InGaZnO4 quenched into the amorphous state at 270 K ps⁻¹, In atom (bonded to 5 O; 3.66 Å from the defect) at interstitial H (charge -1; as H on metal; nearest metals Zn at 1.7 Å, In at 2.0 Å, Zn at 2.1 Å, Ga at 2.7 Å and Ga at 3.4 Å) / r2SCAN (remark: such values missed their lab check, which had only other elements; a learned potential made the glass; usually not the lowest form at this charge) / ¹¹⁵In NQCC (C_Q) -251 MHz / quadrupolar asymmetry 0.76